Computed values

r²SCAN run on Y3Co3In (Cmcm), Sn substituting for In, 1 in 6 finished: a = 4.290 Å, b-axis lattice constant = 10.12 Å, unit-cell parameter c = 13.11 Å, ⟨dNN⟩ (dopant site, 4-fold coordination) = 2.715 Å, change in average atomic volume = -0.003 %